Crystal  Space group  System  Method  Remark  ²⁹Si isotropic hyperfine coupling constant [MHz]  Axial component b of the ²⁹Si hyperfine tensor (A∥ = a + 2b) [MHz]
zinc-blende Si<sub>0.5</sub>Ge<sub>0.5</sub>  -  C<sub>i</sub>, an ordered alloy, charge +1, spin 1/2, about C2v symmetry, nucleus: Si with 1 C at 1.84 Å and 3 Ge at 2.38 to 2.52 Å, 1.84 Å from the atom with the most spin, mean of 2 alike  r2SCAN on HSE06 geometries  sensitive to the k-mesh; rough, as it's sensitive to the k-mesh; the isotropic part lacks core polarization  29.8  -0.79
β-N<sub>4</sub>Si<sub>3</sub>  -  Ta<sub>i</sub>, charge +3, spin 1, about S6 symmetry, nucleus: Si with 4 N at 1.71 to 1.80 Å, 3.48 Å from the atom with the most spin, mean of 6 alike  r2SCAN on HSE06 geometries  the isotropic part lacks core polarization  -8.56  -0.62
Si-I  -  S<sub>Si</sub>–Cl<sub>i</sub> pair, charge 0, spin 1/2, about Cs symmetry, nucleus: Si with 4 Si at 2.35 to 2.36 Å, 5.57 Å from the atom with the most spin  HSE06 hybrid DFT  the isotropic part lacks core polarization  -39.7  -2.03
alpha-quartz SiO2  P3221  interstitial O next to interstitial O, charge 0, spin 1, about C1 symmetry, nucleus: Si with 4 O at 1.60 to 1.62 Å, 2.82 Å from the atom with the most spin  DD-PBE0 on HSE06 geometries  the isotropic part lacks core polarization  -0.51  -0.50
4H-SiC  P63mc  As on Si's site next to a vacancy of C, 4H polytype, charge 0, spin 1/2, on the hexagonal site of Si and the quasi-cubic site of C, about Cs symmetry, nucleus: Si with 4 C at 1.88 to 1.89 Å, 3.05 Å from the atom with the most spin  PBEsol on HSE06 geometries  the isotropic part lacks core polarization  -24.7  -2.86
alpha-Al<sub>2</sub>O<sub>3</sub>  R-3c  Si<sub>Al</sub>–H<sub>i</sub> pair, charge +1, spin 1/2, about C1 symmetry, nucleus: Si with 6 O at 1.76 to 1.88 Å, part of the defect, 3.61 Å from the atom with the most spin  DD-PBE0 on HSE06 geometries  this charge is never the stable one; the isotropic part lacks core polarization  -7.96  -0.71
sinoite (N<sub>2</sub>OSi<sub>2</sub>)  -  Zn<sub>Si</sub>, charge -1, spin 1/2, about C1 symmetry, nucleus: Si with 1 O at 1.62 Å and 3 N at 1.71 to 1.73 Å, 1.73 Å from the atom with the most spin, the lower in isotropic coupling's size of 2 such  HSE06 hybrid DFT  the isotropic part lacks core polarization  27.7  0.32
monoclinic HfO<sub>2</sub>  -  Si<sub>Hf</sub>–V<sub>O</sub> pair, charge +1, spin 1/2, on the O site with 3 Hf at a mean 2.08 Å, about C1 symmetry, nucleus: Si with 4 O at 1.67 to 1.72 Å, part of the defect, 3.33 Å from the atom with the most spin  HSE06 hybrid DFT  this charge is never the stable one; the isotropic part lacks core polarization  2.02  -0.40